Compound & Symmetry & System & Functional & Calculated band-gap energy [eV] \\
\hline
AsP2Sb3Sc6 & C2/m, monoclinic & -1.5% biaxial strain in the (010) plane, other dimensions held & HSE06 & 0.00 \\
AlAs2N3 & Cm, monoclinic & - & PBEsol & 0.66 \\
Zn3Ga3Si2TaO14 & P321 & - & HSE06 & 4.44 \\
C3H10Cl2N2O4 & P-1, triclinic & - & TASK & 6.98 \\
Ni4Pt7 & P-1, triclinic & -1% biaxial strain in the (010) plane & r²SCAN & 0.00 \\
C4H4GaI3N2 & P-1, triclinic & - & rVV10 & 2.07 \\
HgK4P2 & R-3m, rhombohedral & +1% biaxial strain in the (11-20) plane & HSE06@PBE & 1.53 \\
Ga2LaPt4Zn & R-3m, rhombohedral & - & r²SCAN & 0.00 \\
Co3CuMg2 & P3m1, trigonal & at 4.5 GPa & r²SCAN & 0.00 \\
ε-OTi & - & +0.75% biaxial strain in the (0001) plane & HSE06 & 0.00 \\
Hf3WO8 & P-4m2 & - & r²SCAN & 0.00 \\
GaGeKO4 & I-4, tetragonal & -2% uniaxial strain along [110] & HSE06 & 3.87 \\